{"compound": "CdI2-type ZrTe₂", "system": "+1.5% uniaxial strain along [1-100]", "method": "rVV10", "lowest zone-center optical phonon frequency (negative if imaginary) [cm-1]": 96.54}
{"compound": "TaNbCo3Ag", "space_group": "R3m", "method": "DFT (PBEsol)", "lowest zone-center optical phonon frequency (negative if imaginary) [cm-1]": -95.66}